Calculated properties

Compound & Space group & Case & Method & Result \\
\hline
AcAlN2 & P212121 & - & r2SCAN & clamped-ion dielectric permittivity ε(∞) 6.21; lowest optical phonon frequency at Γ 59 cm⁻¹; maximum zone-center phonon frequency with LO-TO splitting 791 cm⁻¹; average frequency ω_avg of the polar lattice vibrations 179 cm⁻¹ \\
TaMo3 & Immm & spin-orbit: if heavy & the Boltzmann equation for a metal (on r2SCAN's electron-phonon coupling, with PBEsol's spin-orbit correction) & intrinsic (phonon-limited) resistivity ρe-ph at T = 300 K (r²SCAN plus SOC correction, if any) 5.01 μΩ·cm; phonon-limited resistivity at 300 K along the most conductive direction (r2SCAN, with any spin-orbit correction) 4.48 μΩ·cm; r2SCAN electrical resistivity anisotropy ratio (max/min, including any SOC correction) 1.38; electron mean free path λ at 300 K (r2SCAN, with any SOC correction) 19.7 nm; τ_Drude (300 K, r2SCAN, SOC-corrected where applicable) 20.1 fs; line resistivity at 8 nm linewidth and 300 K (square cross-section, r2SCAN with any spin-orbit coupling correction) 14.1 μΩ·cm \\
Lu2Y & P6/mmm & - & r2SCAN & degree of current spin polarization (negative when minority-spin dominated) 0.00 %; lowest plasma frequency ωp along any direction 1.69 eV; largest principal plasma frequency 2.09 eV; ρλ product 30.5 10⁻¹⁶ Ω m²; ρλ along the best axis 26.4 10⁻¹⁶ Ω m²; ρλ along the worst axis 33.1 10⁻¹⁶ Ω m² \\
LiSc7B8O4 & P-3m1 & - & r2SCAN & density ρ 3.80 g/cm^3; E_compound − E_competing phases 152 meV atom⁻¹; cohesive energy 6.24 eV per atom; D(EF) 0.38 per eV per atom \\